Calculated properties

formula & space group & system & functional & remark & ionization potential [eV] \\
\hline
gallium telluride GaTe & - & nanosheet & PBE & - & 5.30 \\
CrSiTe3 & R-3 & nanosheet, 2 layers & rev-vdW-DF2 & - & 5.18 \\
lutetium niobium oxide LuNbO4 & P2_1 & (001) facet, 16.0 Å film & PBE & - & 3.83 \\
ordered Sc0.5Ga0.5N & Pmmn & (010) facet, 4.5 Å film & PBE & - & 4.07 \\
Sn3S4Se2 & C2/m & sheet, 2 layers & HSE06@PBE & - & 6.57 \\
diamond cubic Si & Fd-3m & (001) facet, 5.4 Å film, hydrogen-capped & r2SCAN & - & 5.55 \\
MoSeTe & P63mc & sheet, 3 layers & rev-vdW-DF2 & doubtful & 5.73 \\
alpha-PbO & - & nanosheet, 3 layers & r2SCAN+rVV10 & - & 4.37 \\